Computed values

1. VFe (space group Pm-3m), (110) surface, 6.1 Å film: PET-OMat-S (machine-learned potential) surface energy σ 2.43 J m⁻²
2. FeCo4 (space group C2/m): MEAM (force field) incompressibility 205 GPa